| Crystal | Space group | System | Method | Remark | Thermoelectric power at 900 K and a carrier density of 1e+18 cm⁻³ [μV/K] | Thermoelectric power at 900 K and a carrier density of 1e+19 cm⁻³ [μV/K] | Thermoelectric power at 900 K and a carrier density of 1e+20 cm⁻³ [μV/K] | Thermoelectric power at 900 K and a carrier density of 1e+21 cm⁻³ [μV/K] |
|---|---|---|---|---|---|---|---|---|
| Pt2NiGe | Fmmm | electrons | HSE06 + spin-orbit coupling | - | 22 | 21 | 17 | -29 |
| AlSiTe3 | P-31m | electrons | HSE06 + spin-orbit coupling | - | -667 | -469 | -277 | -113 |
| C3H4AgN3 | Pna21 | electrons | HSE06 + spin-orbit coupling | - | -757 | -559 | -361 | -165 |
| BiP3O9 | P21/c | holes | r2SCAN + spin-orbit coupling | - | 736 | 538 | 340 | 146 |
| MgCN2 | R-3m | holes | r2SCAN + spin-orbit coupling | - | 792 | 594 | 397 | 208 |
| CaZrTeO6 | P-31c | electrons | HSE06 + spin-orbit coupling | - | -685 | -487 | -291 | -106 |
| RuC4O4 | Ibam | electrons | HSE06 + spin-orbit coupling | - | -821 | -623 | -424 | -227 |
| BaSnS3 | Pnma | electrons | r2SCAN + spin-orbit coupling | The undoped crystal's own electrons and holes change the coefficient by 10 μV/K or more up to 10¹⁸ per cm³ at 900 K, and the second set's often at heavier doping and lower temperature too. Those values hang on the gap, and on giving electrons and holes the same relaxation time. r2SCAN usually makes a gap too narrow. HSE06 gives these bands a gap of 1.68 eV | -623 | -465 | -268 | -87 |